Computed values

Formula & Space group & Functional & La-5d N(E_F) per eV per La atom & La-4f N(E_F) per eV per La atom & Pd-4d N(E_F) per eV per Pd atom & Sn-5s N(E_F) per eV per Sn atom & Sn-5p N(E_F) per eV per Sn atom & Ge-4s N(E_F) per eV per Ge atom \\
\hline
La2Pd4SnGe3 & P-4m2 & r2SCAN & 0.86 & 0.11 & 0.33 & 0.084 & 0.39 & 0.061 \\